{"formula": "monoclinic Ca(SeCN)₂", "sg": "#15", "case": "(100) surface", "xc": "DFT-r2SCAN", "E_vac − E_VBM (semilocal DFT) [eV]": 6.42, "electron affinity (semilocal DFT) [eV]": 3.03}
{"formula": "ZnHfF6", "sg": "Fm-3m", "case": "(100) surface", "xc": "r2SCAN+rVV10", "E_vac − E_VBM (semilocal DFT) [eV]": 9.95, "electron affinity (semilocal DFT) [eV]": 3.20}
{"formula": "cubic MgO", "sg": "#216", "case": "(110) surface, atoms: as cut", "experiment": "MgO (Fm-3m): ionisation energy 6.7 eV (MIES), electron affinity 1 eV", "xc": "DFT-r2SCAN", "E_vac − E_VBM (semilocal DFT) [eV]": 5.78, "electron affinity (semilocal DFT) [eV]": 1.45}
{"formula": "tetragonal KZn₄As₂P", "sg": "#123", "case": "(100) surface", "xc": "r2SCAN+rVV10", "E_vac − E_VBM (semilocal DFT) [eV]": 4.88, "electron affinity (semilocal DFT) [eV]": 4.65}
{"formula": "hexagonal BaGeSi₃O₉", "sg": "#188", "case": "(112̄2) surface", "xc": "DFT-r2SCAN", "E_vac − E_VBM (semilocal DFT) [eV]": 7.35, "electron affinity (semilocal DFT) [eV]": 2.53}
{"formula": "3C-SiC", "sg": "F-43m", "case": "(110) surface, atoms: as cut", "experiment": "SiC (3C, F-43m): electron affinity 4 eV; SiC (cubic, F-43m): ionisation energy 7 eV (photoemission threshold)", "xc": "r2SCAN+rVV10", "E_vac − E_VBM (semilocal DFT) [eV]": 6.10, "electron affinity (semilocal DFT) [eV]": 4.42}
{"formula": "monoclinic Ca₂Ge₃O₈", "sg": "#12", "case": "(311̄) surface", "xc": "DFT-r2SCAN", "E_vac − E_VBM (semilocal DFT) [eV]": 7.11, "electron affinity (semilocal DFT) [eV]": 3.22}
{"formula": "AgI", "sg": "F-43m", "case": "(110) surface, atoms: as cut", "xc": "r2SCAN+rVV10", "E_vac − E_VBM (semilocal DFT) [eV]": 5.37, "electron affinity (semilocal DFT) [eV]": 3.62}
{"formula": "orthorhombic HgGa₄Sb₄Te", "sg": "#31", "case": "(010) surface", "xc": "r2SCAN+rVV10", "E_vac − E_VBM (semilocal DFT) [eV]": 4.60, "electron affinity (semilocal DFT) [eV]": 4.17}
{"formula": "zinc-blende BeSe", "case": "(110) surface, atoms: as cut", "xc": "r2SCAN+rVV10", "E_vac − E_VBM (semilocal DFT) [eV]": 5.51, "electron affinity (semilocal DFT) [eV]": 2.44}
{"formula": "monoclinic Ca₂BeAsP", "sg": "#12", "case": "(100) surface", "xc": "r2SCAN+rVV10", "E_vac − E_VBM (semilocal DFT) [eV]": 3.31, "electron affinity (semilocal DFT) [eV]": 2.33}
{"formula": "tetragonal LiAlTe₂", "sg": "#122", "case": "(110) surface, atoms: as cut", "xc": "r2SCAN+rVV10", "E_vac − E_VBM (semilocal DFT) [eV]": 5.39, "electron affinity (semilocal DFT) [eV]": 2.85}
{"formula": "ZnIn2GeN4", "sg": "Pc", "case": "(010) surface", "xc": "r2SCAN+rVV10", "E_vac − E_VBM (semilocal DFT) [eV]": 5.45, "electron affinity (semilocal DFT) [eV]": 4.52}
{"formula": "trigonal MgIn₂Te₂Se₂", "sg": "#164", "case": "(0001) surface", "xc": "r2SCAN+rVV10", "E_vac − E_VBM (semilocal DFT) [eV]": 5.51, "electron affinity (semilocal DFT) [eV]": 3.83}
{"formula": "orthorhombic ScSbS₃", "sg": "#62", "case": "(001) surface", "xc": "r2SCAN+rVV10", "E_vac − E_VBM (semilocal DFT) [eV]": 6.08, "electron affinity (semilocal DFT) [eV]": 4.44}
{"formula": "chalcopyrite CdSiP₂", "case": "(110) surface, against: GaP", "xc": "r2SCAN+rVV10", "E_vac − E_VBM (semilocal DFT) [eV]": 5.58, "electron affinity (semilocal DFT) [eV]": 4.05}
{"formula": "stannite Ag₂ZnSnS₄", "case": "(110) surface, against: GaAs", "xc": "r2SCAN+rVV10", "E_vac − E_VBM (semilocal DFT) [eV]": 6.13, "electron affinity (semilocal DFT) [eV]": 5.48}
{"formula": "Ba4SnS5", "sg": "R-3m", "case": "(10-110) surface", "xc": "r2SCAN+rVV10", "remark": "the crystal distorts in a learned potential", "E_vac − E_VBM (semilocal DFT) [eV]": 3.93, "electron affinity (semilocal DFT) [eV]": 2.32}
{"formula": "orthorhombic Cd₅OS₄", "sg": "#36", "case": "(110) surface", "xc": "r2SCAN+rVV10", "remark": "about 0.4 eV more on a face of like energy", "E_vac − E_VBM (semilocal DFT) [eV]": 6.13, "electron affinity (semilocal DFT) [eV]": 5.23}
{"formula": "tetragonal Lu₂Be₂SiO₇", "sg": "#113", "case": "(001) surface", "xc": "r2SCAN+rVV10", "E_vac − E_VBM (semilocal DFT) [eV]": 3.38, "electron affinity (semilocal DFT) [eV]": -2.20}
{"formula": "tetragonal AgHg₂InTe₄", "sg": "#121", "case": "(110) surface", "xc": "r2SCAN+rVV10", "E_vac − E_VBM (semilocal DFT) [eV]": 5.04, "electron affinity (semilocal DFT) [eV]": 4.89}
{"formula": "MgNi4O8", "sg": "R-3m", "case": "(0001) surface, atoms: as cut, against: GaAs", "xc": "r2SCAN+U", "E_vac − E_VBM (semilocal DFT) [eV]": 3.87, "electron affinity (semilocal DFT) [eV]": 3.09, "semilocal CBO vs. GaAs [eV]": 1.06, "E_v(GaAs) − E_v at the semilocal DFT level [eV]": -1.24, "barrier height min(Φ_e, Φ_h) from GaAs at the semi-local DFT level [eV]": -1.24}
{"formula": "orthorhombic Mg₂HgTe₃", "sg": "#36", "case": "(100) surface", "xc": "r2SCAN+rVV10", "E_vac − E_VBM (semilocal DFT) [eV]": 5.80, "electron affinity (semilocal DFT) [eV]": 3.95}
{"formula": "monoclinic YMoN₃", "sg": "#15", "case": "(010) surface, atoms: as cut", "xc": "DFT-r2SCAN", "E_vac − E_VBM (semilocal DFT) [eV]": 5.57, "electron affinity (semilocal DFT) [eV]": 3.21}